Calculations on wurtzite CuCl in P63mc with DFT-PBE yield a theoretical VBM–CBM gap of 0.56 eV. Experiment gives CuCl (F-43m) a band gap of 3.4 eV (direct). Calculations on Zr<sub>3</sub>TiN<sub>2</sub> in Pm (biaxial ε<sub>∥</sub> = +2.4%, (010) plane) with PET-MAD-S 1.6 (machine-learned potential) yield a ΔE vs. the undeformed cell of 16.95 meV per atom and an average in-plane stress (tensile positive) of 7.189 GPa. Calculations on Ti3NbSe8 in Pm-3m (at 4.5 GPa) with DFT-PBE yield a magnetic moment per atom of 0.09 Bohr magnetons per atom. Calculations on TiW in Cmmm (biaxial ε<sub>∥</sub> = +1%, (010) plane) with DFT-r2SCAN yield a mean atomic volume of 16.2 Å³/atom. With DFT-PBE, we obtain for CrGa<sub>4</sub> in C2/m (biaxial ε<sub>∥</sub> = +1%, (001) plane) a density of states N(E) averaged over approximately E<sub>F</sub> ± 0.4 eV of 0.493 states/eV per atom, a max. atomic spin moment m<sub>s</sub> of 2.492 μB, a ΔE vs. the undeformed cell of 0.989 meV per atom and an average in-plane stress (tensile positive) of 1.040 GPa. With DFT-PBE, we obtain for SnGeO<sub>4</sub> in I4<sub>1</sub>/a (remark: doubtful) a harmonic mean of the directional hole effective masses of 6.813 m_0. Calculations on Ta<sub>3</sub>WN<sub>4</sub> in Imm2 (biaxial ε<sub>∥</sub> = +2%, (010) plane) with LAK yield a theoretical VBM–CBM gap of 0.00 eV. With rev-vdW-DF2, we obtain for MgCdPb<sub>2</sub>O<sub>4</sub> in P4mm a mean atomic volume of 16.4 Å³/atom.